Simulation summary

formula  symmetry  case  functional  remark  result
stannite copper cadmium germanium selenide  I-42m, tetragonal  Sb_Se, 1 in every 16 substituted  r2SCAN meta-GGA  -  lattice constant a 5.782 Å; lattice constant c 11.19 Å; mean distance from the doped site to its 4 nearest neighbours 2.592 Å; change in volume per atom 1.300 %
Ta2CS2  C2/m  -  DFT-LDA  -  density of states within about 0.4 eV of the Fermi level 0.259 states/eV per atom
TiWZr2Te8  P-1, triclinic  Ta_Zr, 1 in every 6 substituted  r2SCAN+rVV10  -  substitution energy 1.70 eV
CuI  P-3m1  sheet, 1 layer  v2-sregTM  -  hole mass (harmonic mean over directions) 0.596 m_e
Ni5PdPtFe  Amm2, orthorhombic  -  DFT (PBEsol)  -  lattice constant a 3.590 Å; lattice constant b 7.177 Å; lattice constant c 7.297 Å
ScKSe2  -  (11-20)-oriented film, roughly 14 angstroms thick, using the ordered phase's crystallographic axes, outermost potassium atoms replaced by silver  HSE06 hybrid DFT  -  electron affinity 3.67 eV
CdCo2F6  P-31m  -  PBEsol+U  -  largest spin moment on one atom 2.831 μB
GaCo4Y2Ge3  C222, orthorhombic  Al_Ge (4-fold site), 1 in every 9 substituted  GAM  -  density of states within about 0.4 eV of the Fermi level 0.813 states/eV per atom
Ac2SrS2H4(100) surface  I4/mmm, tetragonal  slab thickness = 8.3 Å  vdW-DF-cx  -  ionization energy 4.11 eV
Cu2GeSSe2(100) surface  Cmc2_1, orthorhombic  slab thickness = 17.3 Å  vdW-DF2  -  ionization energy 5.17 eV
In2Zr9Sc  P4/mmm, tetragonal  Sn_In, 1 in every 4 substituted  DFT-LDA  -  density of states within about 0.4 eV of the Fermi level 1.216 states/eV per atom
ordered In0.25Ga0.5Al0.25P  P3m1, trigonal  Pb_In, 1 in every 4 substituted  GAM  -  substitution energy 1.79 eV
ZnCuNiZr  F-43m, cubic  V_Ni^0, 32 atoms per supercell  r2SCAN meta-GGA  -  density of states within about 0.4 eV of the Fermi level 0.647 states/eV per atom
Al3NiRhIr  P3m1, trigonal  V_Ir^0, 36 atoms per supercell  HISS  -  density of states within about 0.4 eV of the Fermi level 0.303 states/eV per atom
Zn6AgPd2  P-62m, hexagonal  -  vdW-DF-C09  doubtful: it includes the strain energy of another functional's geometry  formation energy -0.24 eV/atom
perovskite lanthanum yttrium oxide(100) surface  -  slab thickness = 6.0 Å  vdW-DF-cx  -  electron affinity 1.77 eV
ordered Mg0.125Zn0.875O  C2, monoclinic  V_O^0 (site 4 of 4), 32 atoms per supercell  r2SCAN meta-GGA  -  mean outward shift of the defect site's first shell of neighbours -0.161 Å; largest shift of a host atom 0.241 Å
AlIn5Sb6  P-4m2, tetragonal  V_Sb^0 (site 3 of 3), 24-atom cell, chemical potentials of the pure elements  MS0  doubtful: it includes the strain energy of another functional's geometry  formation energy 2.54 eV
NiRuTa2Si2  R3m, rhombohedral  -  DFT (PBEsol)  -  computed band gap 0.68 eV
CoFCl  P2_1/m, monoclinic  -  rVV10  -  net magnetic moment 1.00 μB/atom
AlIr2TiY(100) surface  I-4m2, tetragonal  slab thickness = 8.0 Å  HSE06 hybrid DFT  -  density of states within about 0.2 eV of the Fermi level 0.614 states/eV per atom
Pt2PdGe  Fmmm  Cu substituting for Pt (13-fold site), 1 in 16  r2SCAN+rVV10  doubtful: it includes the strain energy of another functional's geometry  substitution energy 0.25 eV
PtFeTa4  P4/mcc, tetragonal  -  BEEF-vdW  -  density of states within about 0.4 eV of the Fermi level 0.938 states/eV per atom
Ni4MnY  F-43m, cubic  Ca_Y, 1 in every 4 substituted  r2SCAN meta-GGA  -  density of states within about 0.4 eV of the Fermi level 0.728 states/eV per atom; spin polarisation near the Fermi level -53.93 %; net spin moment of the cell 23.42 μB; largest spin moment on one atom 4.233 μB
Sn6Cu4AuCo(10-10) surface  P-3m1, trigonal  slab thickness = 10.6 Å  HISS  doubtful  density of states within about 0.2 eV of the Fermi level 0.389 states/eV per atom
Hf3TiS2Se6  C2/m  sheet, 2 layers  DFT-LDA  -  ionization energy 5.65 eV
NiFe5Hf6  Immm, orthorhombic  V_Fe^0 (site 2 of 3), 24-atom cell, chemical potentials of the pure elements  HSE06 hybrid DFT  doubtful: it includes the strain energy of another functional's geometry  formation energy 0.49 eV
TlHfSe2Cl  P21/m  (001) surface, 8.5 Å film  HSE06 hybrid DFT  -  electron affinity 4.23 eV
Fe4MnSc  F-43m, cubic  Mo_Fe, doped with 6.25% molybdenum  r2SCAN meta-GGA  doubtful  lattice constant a 6.939 Å; mean distance from the doped site to its 6 nearest neighbours 2.473 Å; change in volume per atom -0.564 %
D024 Pt3Zr(0001) surface  P6_3/mmc, hexagonal  slab thickness = 20.8 Å  r2SCAN meta-GGA  doubtful: the differences between the cells may be largely numerical noise or rounding  work function 4.97 eV
Ba5TaN4F2  Amm2  -  r2SCAN+SOC  -  density of states within about 0.4 eV of the Fermi level 0.196 states/eV per atom
NiLaO6I(11-20) surface  P312, trigonal  slab thickness = 10.4 Å  HSE12s  -  ionization energy 7.21 eV